Computed values

r2SCAN gives Ge3 Ir1 La1 (I4mm, No. 107) a bulk elastic modulus of 112 GPa. r2SCAN predicts that In1 Sn3 Y2 (Cmmm, No. 65) has a bulk elastic modulus of 63 GPa. r2SCAN predicts that Fe1 Mn1 Si1 (Pnma, No. 62) has a total magnetic moment per atom of 1.7 μ_B/atom. HSE06 predicts that Cl3 Gd1 I3 K3 (R3, No. 146) has a calculated min. direct gap of 4.70 eV. HSE06 predicts that Nd2SiP (Cmcm) has a cell volume per atom of 25 Å3/atom. r2SCAN+rVV10 predicts that Sc2S (P4/nmm) has a bulk elastic modulus of 81 GPa. r2SCAN predicts that a (10-11)-oriented TiP-type ZrAs surface has a surface formation energy of 1.4 J/m². r2SCAN gives Ca2 Cd1 O4 Sr1 (R-3m, No. 166) a bulk elastic modulus of 116 GPa. r2SCAN predicts that O1 Sc1 Y3 (Pm-3m, No. 221) has an elongation of the Wulff polyhedron of 1, an equilibrium morphology flatness of 1, a ⟨γ⟩_Wulff of 1.052 J/m², a formation energy of a 5 nm nanoparticle of -1.000 eV atom⁻¹ and a sphericity of the equilibrium crystal shape of 0.96. r2SCAN gives Ba1 Pt1 (P63/mmc, No. 194) a crystallographic density D_x of 9.05 g/cm³, an energy above the lowest-energy combination of other phases of -43 meV per atom, a cohesive energy E_c of 4.75 eV atom⁻¹ and a DOS at the Fermi level of 0.25 per eV per atom. r2SCAN+rVV10 gives CuC3N3H4Cl (P-1, No. 2) a total magnetic moment per atom of 0.0 μ_B/atom. the study of a defect in DD-RSH-CAM (with r2SCAN+rVV10's lattice and size correction) predicts that a H interstitial in Ba1 O2 Tl2 (R-3m, No. 166) has a DD-RSH-CAM acceptor transition level of the defect relative to the valence band maximum of 2.43 eV, a DD-RSH-CAM depth of the defect's deepest level from the nearer band edge of 0.34 eV, a H_i donor transition level below the CBM, calculated with DD-RSH-CAM of 0.34 eV and a H⁺ interstitial formation energy for E_F at the top of the valence band (DD-RSH-CAM, chemical potential set by H2 gas) of -1.84 eV. r2SCAN+rVV10 predicts that a (100)-oriented Au1 Cs1 S3 Sn1 surface (C2/m, No. 12) has a surface formation energy of 0.2 J/m². r2SCAN predicts that a (11-23)-oriented Pa1 Ru3 Sc3 surface (R3m, No. 160) has a surface formation energy of 1.6 J/m². r2SCAN predicts that Hf3 O8 Si1 (I-42m, No. 121) has an E_form of -3.6 eV atom⁻¹. r2SCAN predicts that a neutral Ti vacancy in rutile TiO2 (P42/mnm) has a total magnetic moment difference (cell with one vacancy minus perfect cell) of 2 μ_B. r2SCAN gives a (111)-oriented Ir3 Sm5 surface (P4/ncc, No. 130) a surface formation energy of 1.1 J/m². r2SCAN gives α-Pt12Si5 a cell volume per atom of 15 Å3/atom. DD-RSH-CAM with spin-orbit coupling gives Ag2 Na1 S4 Sb1 (P3221, No. 154) a calculated band-gap energy of 2.4 eV. r2SCAN+rVV10 predicts that a (001)-oriented As3 Ca3 Ga1 surface (Pnma, No. 62) has a surface formation energy of 0.8 J/m². r2SCAN predicts that Au5 Ge3 La2 (Ibam, No. 72) has a crystallographic density D_x of 11.56 g/cm³, an energy above the lowest-energy combination of other phases of 8 meV per atom, a cohesive energy E_c of 4.29 eV atom⁻¹ and a DOS at the Fermi level of 0.40 per eV per atom. r2SCAN gives a (0001)-oriented C1 Ga2 Mo2 surface (P-3m1, No. 164) an E_vac − E_F of 4.6 eV. HSE06 gives CuCdAlTe3 (Cm) a total magnetic moment per atom of 0.0 μ_B/atom. r2SCAN gives Zr as a dilute alloying solute in Fe1 Mo4 Ta5 (P4/mmm, No. 123) a zirconium heat of solution of 0.23 eV, an enthalpy of solution of Zr at saturation of 0.63 eV and a volume change per Zr solute atom of 3.2 Å3.